Within WC, anti-CdI2-type Ta2C is found to have a density of states within about 0.2 eV of the Fermi level of 0.247 states/eV per atom.
D022-Al3Mg was studied in LDA, where its density of states within about 0.2 eV of the Fermi level equals 0.382 states/eV per atom and its mean Fermi velocity equals 12.19 10⁵ m/s.
rhombohedral Pt2Te3 [R-3m] was studied in HSE06+D3(BJ), where its density of states within about 0.2 eV of the Fermi level equals 0.197 states/eV per atom.
δ-VN was studied in LDA, where its density of states within about 0.2 eV of the Fermi level equals 0.771 states/eV per atom and its mean Fermi velocity equals 4.687 10⁵ m/s.
Within BEEF-vdW, tetragonal AlCr8 [I4/mmm] (-1% strain applied along the [001] axis) is found to have a density of states within about 0.2 eV of the Fermi level of 0.719 states/eV per atom.
Within optB86b-vdW, orthorhombic Y4P3Bi [Cmmm] is found to have a density of states within about 0.2 eV of the Fermi level of 0.127 states/eV per atom.
tetragonal CrMn8 [I4/mmm] was studied in BEEF-vdW, where its density of states within about 0.2 eV of the Fermi level equals 1.731 states/eV per atom, its spin polarisation near the Fermi level equals 37.85 % and its largest spin moment on one atom equals 1.153 μB.
Ca2NiN2 [C2/m] (+1% uniaxial strain along [010]) was studied in LDA, where its density of states within about 0.2 eV of the Fermi level equals 0.412 states/eV per atom.
Within LDA, orthorhombic AgNSiO [Cmcm] is found to have a density of states within about 0.2 eV of the Fermi level of 0.334 states/eV per atom.
1T-TaS2 [P-3m1] was studied in r2SCAN+D3(BJ), where its density of states within about 0.2 eV of the Fermi level equals 0.504 states/eV per atom and its mean Fermi velocity equals 5.319 10⁵ m/s.
Within TM, rhombohedral TcCsI6 [R-3m] is found to have a density of states within about 0.2 eV of the Fermi level of 1.587 states/eV per atom.
Within r2SCAN, orthorhombic Co3Rh3Mo2 [Amm2] is found to have a density of states within about 0.2 eV of the Fermi level of 0.630 states/eV per atom, a spin polarisation near the Fermi level of 11.81 % and a largest spin moment on one atom of 1.298 μB.